| Crystal | Space group | System | Theory | Remark | Result |
|---|---|---|---|---|---|
| CrVO4-type PVO4 | Cmcm | neutral P vacancy, 36-atom cell | DFT (PBEsol) | not the ground state | average DOS within approximately ±0.4 eV of the Fermi level 0.306 states/eV per atom; DOS spin polarization near EF 99.85 %; net spin magnetic moment per cell 7 μ_B; maximum local spin moment 1.221 μ_B |
| Au1 Ca2 Ge2 | C2/m | - | BEEF-vdW | - | average DOS within approximately ±0.4 eV of the Fermi level 0.309 states/eV per atom |
| Fe1 P2 Ru1 | C2 | - | hybrid DFT (HSE06) | - | average DOS within approximately ±0.4 eV of the Fermi level 0.291 states/eV per atom; mixing energy relative to RuP and FeP in the Immm structure 36.55 meV atom⁻¹ |
| Co2 Cu2 Mo1 Ti3 | P4mm | - | DFT (PBEsol) | - | average DOS within approximately ±0.4 eV of the Fermi level 0.774 states/eV per atom |
| ordered Ta0.75Nb0.25Co2 | P-4m2 | substitutional Zr on the Ta site (ZrTa) (next to 12 Co and 4 Ta), on 1 of 6 sublattice sites | MS-B86bl | - | average DOS within approximately ±0.4 eV of the Fermi level 1.077 states/eV per atom; DOS spin polarization near EF 4.05 %; net spin magnetic moment per cell 21.62 μ_B; maximum local spin moment 1.306 μ_B |
| Mo1 S8 V1 W2 | Imm2 | substitutional P on the S site (P(S)) (site 3 of 4), on 1 of 16 sublattice sites | DFT (r2SCAN) | - | average DOS within approximately ±0.4 eV of the Fermi level 0.390 states/eV per atom |
| Co7 Pt1 | Fm-3m | substitutional Ni on the Co site (NiCo) (next to 12 Co), on 1 of 28 sublattice sites | DFT (r2SCAN) | - | average DOS within approximately ±0.4 eV of the Fermi level 0.839 states/eV per atom; DOS spin polarization near EF -70.82 %; net spin magnetic moment per cell 53.56 μ_B; maximum local spin moment 2.008 μ_B |
| Ag4 Mg6 Y1 | P-6m2 | substitutional In on the Mg site (InMg) (13-fold site), on 1 of 18 sublattice sites | HSE12s | - | average DOS within approximately ±0.4 eV of the Fermi level 0.384 states/eV per atom |
| Ca1 Sb3 | C2/m | - | optB88-vdW | - | average DOS within approximately ±0.4 eV of the Fermi level 0.213 states/eV per atom |
| C1 N4 Nb1 Zr4 | R3m | neutral N monovacancy (VN) (site 1 of 4), supercell size: 30 atoms | hybrid DFT (HSE06) | - | average DOS within approximately ±0.4 eV of the Fermi level 0.292 states/eV per atom |
| Ag1 Al7 La2 | P4mm | neutral La monovacancy (VLa) (next to 16 Al), supercell size: 40 atoms | rev-vdW-DF2 | - | average DOS within approximately ±0.4 eV of the Fermi level 0.351 states/eV per atom |
| Mo1 Se8 Ti1 W2 | Pmm2 | neutral native Se interstitial (Se(i)), supercell size: 24 atoms | MS-PBEl | doubtful: the cells may differ in a second way, such as a distortion that only some of them made, so their differences needn't come from the stated change | average DOS within approximately ±0.4 eV of the Fermi level 0.341 states/eV per atom |
| Cl1 Ni1 O3 Sr2 | P4/nmm | - | HISS | - | average DOS within approximately ±0.4 eV of the Fermi level 0.122 states/eV per atom; DOS spin polarization near EF 75.20 %; maximum local spin moment 1.125 μ_B |
| Hf2 Se3 | P-31c | neutral native Hf interstitial (Hf(i)), supercell size: 40 atoms | DFT (r2SCAN) | - | average DOS within approximately ±0.4 eV of the Fermi level 0.483 states/eV per atom |
| Ca1 Ni8 | I4/mmm | neutral Ni monovacancy (VNi) (next to 2 Ca and 10 Ni), supercell size: 27 atoms | DFT (PBEsol) | - | average DOS within approximately ±0.4 eV of the Fermi level 1.536 states/eV per atom; DOS spin polarization near EF -54.79 %; net spin magnetic moment per cell 10.94 μ_B; maximum local spin moment 0.588 μ_B |
| C1 Sc5 | C2/m | - | DFT (PBEsol) | - | average DOS within approximately ±0.4 eV of the Fermi level 1.302 states/eV per atom |
| Cr3GeC | Cmcm | - | DFT (PBEsol) | - | average DOS within approximately ±0.4 eV of the Fermi level 1.017 states/eV per atom; DOS spin polarization near EF 4.28 %; maximum local spin moment 0.598 μ_B |
| Pt4 Ta1 Zn3 | P4/mmm | substitutional Ga on the Zn site (GaZn) (site 2 of 2), with 16.7% gallium | r2SCAN+SOC | - | average DOS within approximately ±0.4 eV of the Fermi level 0.334 states/eV per atom |
| niobium gallium carbide MAX phase | - | substitutional Sn on the Ga site (SnGa), on 1 of 8 sublattice sites | DFT (LDA) | - | average DOS within approximately ±0.4 eV of the Fermi level 0.427 states/eV per atom |
| NbS (niobium monosulfide) | P-3m1 | substitutional Bi on the Nb site (BiNb), on 1 of 18 sublattice sites | hybrid DFT (HSE06) | - | average DOS within approximately ±0.4 eV of the Fermi level 0.476 states/eV per atom |
| Ta3TiMo5 | Cm | - | DFT (r2SCAN) | - | average DOS within approximately ±0.4 eV of the Fermi level 0.781 states/eV per atom; mixing energy relative to Ti4Mo5 and Ta4Mo5 in the Fmmm structure 1.974 meV atom⁻¹ |
| Ag2 Ga1 Pd1 Y4 | R-3m | substitutional Cd on the Ga site (CdGa), on 1 of 4 sublattice sites | DFT (PBEsol) | - | average DOS within approximately ±0.4 eV of the Fermi level 0.704 states/eV per atom |
| Nb1 S5 Te3 W3 | P3m1 | substitutional N on the S site (NS) (site 3 of 5), on 1 of 15 sublattice sites | rev-vdW-DF2 | doubtful | average DOS within approximately ±0.4 eV of the Fermi level 0.374 states/eV per atom |
| C3 Ge8 Si5 | Cm | - | GFN1-xTB (tight binding) | - | average DOS within approximately ±0.4 eV of the Fermi level 0.206 states/eV per atom |
| MAX-phase Ti2GaN | - | substitutional Bi on the Ti site (BiTi), on 1 of 16 sublattice sites | DFT (r2SCAN) | - | average DOS within approximately ±0.4 eV of the Fermi level 0.455 states/eV per atom |
| SnPtS2Te2 | P3m1 | As substituting for S (site 1 of 2), 1 in 8 | vdW-DF3-opt1 | - | average DOS within approximately ±0.4 eV of the Fermi level 0.271 states/eV per atom |
| NbW3Se8 | Pmm2 | Cl substituting for Se (site 2 of 4), 1 in 16 | GFN1-xTB (tight binding) | - | average DOS within approximately ±0.4 eV of the Fermi level 0.282 states/eV per atom |
| A15 Mo3Ge | Pm-3n | - | DFT (r2SCAN) | - | average DOS within approximately ±0.4 eV of the Fermi level 0.484 states/eV per atom |
| C5 N3 Zr8 | R-3m | - | rMS-RPBEl | - | average DOS within approximately ±0.4 eV of the Fermi level 0.233 states/eV per atom |
| Ga1 Ru3 Ti2 | P-3m1 | substitutional In on the Ga site (InGa), on 1 of 6 sublattice sites | DFT (r2SCAN) | - | average DOS within approximately ±0.4 eV of the Fermi level 0.548 states/eV per atom |
| Pd9 Sb2 Zr1 | P4/mmm | neutral Pd monovacancy (VPd) (site 1 of 4), supercell size: 24 atoms | DFT (LDA) | - | average DOS within approximately ±0.4 eV of the Fermi level 0.498 states/eV per atom |
| La1 Mg1 Si2 | I4_1/amd | substitutional Gd on the La site (GdLa), on 1 of 8 sublattice sites | DFT (PBEsol) | - | average DOS within approximately ±0.4 eV of the Fermi level 0.338 states/eV per atom; DOS spin polarization near EF -19.70 %; net spin magnetic moment per cell 6.934 μ_B; maximum local spin moment 6.971 μ_B |